Calculated properties

Calculations on a single Rh adatom at a type-A step edge (square microfacet) of Ag(111) with r2SCAN+rVV10 (remark: the adatom is metastable, as it's lower once it enters or rearranges the surface) yield a distance to the nearest Ag atom (at the step's foot) of 2.63 Å, a Bader charge (at the step's foot) of -0.20 e and a magnitude of its Hirshfeld spin moment (at the step's foot) of 0.00 μB.